Computed values

[r2SCAN] Zr2BN (Cmcm), interstitial Cd (remark: with one B atom pushed out of its site): volume that one added Cd atom takes up = 25.9 Å³